We ran RPBE on MnCdO2 [P4/mmm] (remark: not the ground state; doubtful: it includes the strain energy of another functional's geometry) and found that its formation energy is -0.96 eV per atom.